First-principles data

r²SCAN+rVV10 run on Mo2S5 [C2] finished: formation energy = -0.83 eV per atom
r²SCAN+rVV10 run on Li8TeCl6 [Fm-3m] finished: formation energy = -1.74 eV per atom
r²SCAN+rVV10 run on Cu3WSe5 [P-3] finished: formation energy = -0.29 eV per atom
r2SCAN run on W2Ni3Si [P6_3/mmc] finished: formation energy = -0.30 eV per atom